Computed values

KCa6O6(O2) in P21/c / r2SCAN+U (remark: the magnetic order is undecided) / total magnetic moment per atom 0.07 μB per atom
orthorhombic ThPt2As in Pnma / DFT (r2SCAN) / total magnetic moment per atom 0.00 μB per atom
monoclinic Sr7EuMg8O16 in Pm / DFT (r2SCAN) (remark: the magnetic order is undecided) / total magnetic moment per atom 0.22 μB per atom
tetragonal Cu9Hg4Be3Ge4Te20 in I-4 / DFT (r2SCAN) / total magnetic moment per atom 0.00 μB per atom
trigonal PrClF2 in P-3m1 / r2SCAN+rVV10 (remark: 4f moments left out) / total magnetic moment per atom 0.00 μB per atom
monoclinic Hf4TlC3Bi in P2_1/m / DFT-PBEsol / total magnetic moment per atom 0.00 μB per atom
Cu2CdGeS4 in I-42m / DFT (r2SCAN) / total magnetic moment per atom 0.00 μB per atom
monoclinic AgGaP2S6 in C2 / r2SCAN+rVV10 / total magnetic moment per atom 0.00 μB per atom
triclinic Tm2SiO5 (thulium monosilicate) in P-1 / DFT (r2SCAN) (remark: 4f moments left out) / total magnetic moment per atom 0.00 μB per atom
cubic Bi4S3F6 in I-43d / DFT (r2SCAN) / total magnetic moment per atom 0.00 μB per atom
cubic BeAl2O4 (beryllium aluminium oxide) in Fd-3m / DFT-PBEsol / total magnetic moment per atom 0.00 μB per atom
trigonal Ti2PTe2 in P-3m1 / r2SCAN+rVV10 / total magnetic moment per atom 0.00 μB per atom
orthorhombic Y3Ir3Sn in Cmcm / DFT (r2SCAN) / total magnetic moment per atom 0.00 μB per atom
tetragonal YPd5Si in P4/mmm / DFT (r2SCAN) / total magnetic moment per atom 0.00 μB per atom
orthorhombic Pb8Bi9Te9 in Imm2 / r2SCAN+rVV10 / total magnetic moment per atom 0.00 μB per atom
Li3Bi(C6H4O3N)4·4H2O in P1 / r2SCAN+D4 / total magnetic moment per atom 0.00 μB per atom
hexagonal CsHf3Te3 in P6_3/m / r2SCAN+rVV10 / total magnetic moment per atom 0.00 μB per atom
tetragonal W4As in P4/nmm / DFT (r2SCAN) / total magnetic moment per atom 0.00 μB per atom
monoclinic CsAlTh2Ti2O10 in P2_1/c / DFT (r2SCAN) / total magnetic moment per atom 0.00 μB per atom
rhombohedral Rb31Ga(BF4)2Br24Cl6 in R3m / r2SCAN+rVV10 / total magnetic moment per atom 0.00 μB per atom
hexagonal WSeS (tungsten sulfide selenide) in P-6m2 / HSE06+D3 / total magnetic moment per atom 0.00 μB per atom
TiCoGa4Al in P4/mmm / BEEF-vdW / total magnetic moment per atom 0.00 μB per atom
monoclinic BeZnSi2P4 in Pc / hybrid DFT (HSE06) / total magnetic moment per atom 0.00 μB per atom
orthorhombic Rb7BaSbTe3 in Immm / r2SCAN+rVV10 / total magnetic moment per atom 0.00 μB per atom